Computed values

Compound & Space group & Functional & Remark & Bulk over shear modulus & Longitudinal sound speed [km/s] & Transverse sound speed [km/s] & Mean sound speed [km/s] & Debye temperature [K] & Minimum lattice thermal conductivity [W/(m K)] \\
\hline
YRuF6 & R-3 & r2SCAN meta-GGA & - & 0.68 & 2.88 & 2.03 & 2.20 & 264 & 0.63 \\
C$_{4}$H$_{4}$BrN$_{2}$O$_{3}$Rb & P2$_{1}$/c, monoclinic & r2SCAN+rVV10 & - & 1.92 & 3.37 & 1.87 & 2.08 & 264 & 0.72 \\
Sr$_{5}$As$_{4}$ & Cmce, orthorhombic & r2SCAN+rVV10 & - & 1.67 & 4.12 & 2.38 & 2.64 & 254 & 0.52 \\
Ti3Co2Zn & P4/mmm & r2SCAN meta-GGA & metallic, and in good metals electrons carry most of the heat & 1.87 & 6.22 & 3.48 & 3.87 & 478 & 1.3 \\